First-principles data

crystal	symmetry	case	functional	remark	result
L12 In₃Sc	Pm-3m, no. 221	(111) facet, 5.1 Å thick film	DFT-PBEsol	-	work function Φ 3.86 eV
ZnO (zinc oxide)	-	neutral interstitial Zn, supercell of 36 atoms, under zinc-rich conditions	PET-OMat-S (machine-learned potential)	-	ΔEf 3.68 eV
Pb₂PF	R-3m, no. 166	-	PET-MAD-S 1.6 (machine-learned potential)	-	modulus of rigidity (Hill average) 19.49 GPa; E_Hill 51.56 GPa; elastic modulus C11 93.00 GPa; elastic modulus C12 41.04 GPa; elastic modulus C13 38.04 GPa; elastic modulus C33 47.11 GPa
GeSiO4	P-421m	(100) surface, 8.6 Å film	PBE+D3	-	ionization energy 8.38 eV
Co-Pd compound CoPd	P-6m2, no. 187	(11-20) facet, 8.0 Å thick film	MEAM (force field)	-	surface energy γ 2.05 J m-2
Na₂LiRh₃O₆ (sodium lithium rhodium oxide)	C2/m, no. 12	(010) facet, 9.4 Å thick film	DFT (r2SCAN)	-	average nearest-neighbour interatomic distance 2.055 Å; slab thickness d between the centres of the outermost atoms 7.988 Å; minimum distance between any two atoms 1.958 Å
HfTiNb₂Ge₈ (hafnium titanium niobium germanide)	C222, no. 21	-	PET-OMat-S (machine-learned potential)	-	volume 16.8 A^3/atom
ZnSiN2	P3m1	(11-20) surface, 7.6 Å film	PBEsol+D3(BJ)	doubtful: it includes the strain energy of another functional's geometry	surface energy γ 1.77 J m-2
PbCdSe2	Pmn21	(100) surface, 4.0 Å film	HSE06@PBE	-	electron affinity (EA) 3.92 eV
In-Al-Ga compound In₂Al₅Ga	Fmmm, no. 69	-	DFT-PBE	-	N(E) within ~0.4 eV of EF 0.422 states/eV per atom; energy of mixing ΔE_mix (reference states: InAl₃ and InGa₃, both in space group Pmmm) 18.15 meV atom⁻¹
NbSe₄ (niobium selenide)	P4/mcc, no. 124	-	DFT-PBE	-	ρ 5.843 g/cm3; average nearest-neighbour interatomic distance 2.593 Å; lattice constant a 5.988 Å; cell length c 6.480 Å; average distance from Nb to its 8 nearest neighbors 2.695 Å
Ga-Al compound GaAl	C2/m, no. 12	(100) facet, 4.7 Å thick film	DFT (r2SCAN)	-	work function Φ 4.31 eV